At the SevenNet-l3i5 (machine-learned potential) level, KIn3P2Te2 (P-4m2) shows a lowest optical phonon at the zone centre (negative if imaginary) of 30.82 cm⁻¹.
At the PET-MAD-S 1.6 (machine-learned potential) level, Ti6IrCu (I4/mmm) shows an elastic constant C44 of 88.94 GPa, a Poisson's ratio (Hill average) of 0.317, a longitudinal speed of sound in a polycrystal of 5.096 km/s, a transverse speed of sound in a polycrystal of 2.638 km/s and an elastic Debye temperature of 350.1 K.
At the PBEsol level, NaBeAs (P63/mmc) (+2% biaxial strain in the (10-10) plane) (remark: without LO-TO splitting) shows a highest zone-center phonon of 576 cm⁻¹.
According to r2SCAN+D3(BJ), Hf3Ge3S2Se10 (Cm) has a density of 5.985 g/cm³, a mean distance to the nearest neighbour of 2.459 Å, a lattice constant a of 14.02 Å, a lattice constant b of 10.77 Å, a lattice constant c of 6.581 Å and a β of the conventional cell of 116.1 °.
According to GW (G₀W₀@r2SCAN), Cd3HgSe4 (cadmium mercury selenide) (R3m) has a calculated band gap of 0.80 eV.
According to SCAN0, Pb3P2Se6 (P-3) (uniaxial strain ε = -2% along [1-100]) has a calculated smallest direct gap of 2.682 eV.
At the HSE06 level, V3HfSSe7 (Cm) (remark: doubtful: it includes the strain energy of another functional's geometry) shows a formation energy of -1.04 eV per atom.
At the r2SCAN+D3(BJ) level, InGa2S3 (indium gallium sulfide) (C2/m) shows a mean distance from the S site to its 3 nearest neighbours of 2.406 Å.
According to HSE06, NaAgTa2N4 (sodium silver tantalum nitride) (C2) (I-4-ordered) has a calculated band gap of 2.88 eV.
According to HSE06, MgV5O12 (C2) (+1% uniaxial strain along [100]) has a volume of 13.6 Å³ per atom.
At the WC level, CrPd3 intermetallic (I4/mmm) (-2.4% (001) biaxial strain, out-of-plane dimension fixed) shows a magnetic moment of 0.62 μB per atom.
According to r2SCAN, Y3Tl intermetallic (Pm-3m) (under biaxial strain of -1.5% in the (111) plane) has a volume of 28.1 Å³ per atom.